First-principles data

## AsGa3PSb in Cm
PET-MAD-S 1.6 (machine-learned potential) results
shear modulus (VRH average): 39.69 GPa
modulus of elasticity (Hill average): 98.17 GPa
Poisson's ratio (Hill): 0.237
empirical Vickers hardness estimate: 5.993 GPa